Ti2NbTl in P4/mmm, (110) surface by DFT-r2SCAN => vacuum work function 4.40 eV
BaGe6N8 in Imm2, No. 44 by DFT-HSE06 => theoretical smallest valence-to-conduction band separation at the same k-point 4.56 eV
GaTi3N2(10-12) in P63/mmc, No. 194 by DFT-r2SCAN => vacuum work function 3.44 eV
V2OF8 in P2/c, No. 13 by a test of r²SCAN+U's magnetic order (no splitting calculated) (remark: not an altermagnet) => mean altermagnetic spin-splitting energy calculated with the HSE06 hybrid functional 0.000 eV
AuInI4 in I-4, (213) surface by r²SCAN+rVV10 => surface formation energy 0.16 J m-2
In2BiAs in I-42d by the RPA on a second structure type (on r²SCAN's orbitals) => relative energy of the α-NaFeO2 structure type in the random-phase approximation 94 meV/atom, absolute value of the energy difference ΔE with respect to the α-NaFeO2 structure type in the random-phase approximation 94 meV/atom
NiGaO3 in P-1 by r²SCAN+U => maximum magnetic moment on an individual atom 1.03 μ_B, volume magnetization μ0M 0.00 T, E(lowest non-FM order) − E(FM) -3 meV per magnetic atom
AgBi2F12 in P-1 by r²SCAN+rVV10 => formation energy per atom -1.88 eV/atom
MnZnGe in F-43m, No. 216 by DFT-r2SCAN => B0 79 GPa
MgZr2O5 in Cmcm, No. 63 by DFT-HSE06 => theoretical energy band gap 6.04 eV
BiGaO3 in Pnma, No. 62, non-spin-polarized by r²SCAN+U => mean atomic volume 11.7 A^3/atom
1T-VS2 in P-3m1 by r²SCAN+DMFT at 600 K with a fixed double counting, paramagnetic => theoretical paramagnetic-phase band gap from dynamical mean-field theory 0.0 eV, DMFT mass enhancement 1.42, DMFT instantaneous local magnetic moment 1.804 μ_B